Simulation summary

pre-reaction complex of the gas-phase protolysis MoCl₂F₃ + HF → MoClF₄ + HCl, multiplicity = 2 / ωB97X-D3(BJ) / r(Mo–Cl) of the scissile bond 2.32 Å / Mayer bond order (MBO) of the Mo–Cl bond cleaved during the reaction 1.03 / r(H–F) of the scissile bond 0.94 Å / Mayer bond order (MBO) of the H–F bond cleaved during the reaction 0.90 / separation of the molybdenum and fluorine atoms between which the reaction forms a bond 2.40 Å / Mo–F Mayer BO (bond made in the reaction) 0.22
the gas-phase insertion MoOCl3 + SiF2 → MoO(SiClF2)Cl2 / ωB97X-D3(BJ) / d(Mo-Cl) for the reacting bond of reactant 1 2.24 Å / Mayer bond order of the reacting Mo-Cl bond in the first reactant 1.09 / atomic charge of Mo in the first reactant from Hirshfeld population analysis 0.76 e
the gas-phase protolysis MoO(NH2)Cl3 + NH3 → MoO(NH2)2Cl2 + HCl / ωB97X-D3(BJ) / d(Mo-Cl) for the reacting bond of reactant 1 2.32 Å / Mayer bond order of the reacting Mo-Cl bond in the first reactant 1.02 / atomic charge of Mo in the first reactant from Hirshfeld population analysis 0.84 e / H–N bond length (reacting bond, second reactant) 1.01 Å / Mayer bond order of the reacting H-N bond in the second reactant 1.00
reaction of MoCl₅ with PH₃ to form Mo(PH₂)Cl₄ and HCl in the gas phase / ωB97X-D3(BJ) / d(Mo-Cl) for the reacting bond of reactant 1 2.28 Å / Mayer bond order of the reacting Mo-Cl bond in the first reactant 1.13 / atomic charge of Mo in the first reactant from Hirshfeld population analysis 0.65 e / H–P bond length (reacting bond, second reactant) 1.42 Å / Mayer bond order of the reacting H-P bond in the second reactant 0.98